Within r2SCAN+rVV10, TeSe2 in C2 is found to have an electron effective mass m* of 0.16 m₀.
Fr2NiH6 in No. 225 was studied in r²SCAN, where its electron effective mass m* equals 1.30 m₀.